DFT results

SiBr2I2 adsorbed on Si-terminated C49-TiSi2(021) (axes a < c < b) was studied in rev-vdW-DF2 (remark: some starts fell apart, so it may be short-lived), where its longest Br-Si bond length within the adsorbate equals 2.23 Å and its Si-I bond length within the adsorbate equals 2.46 Å.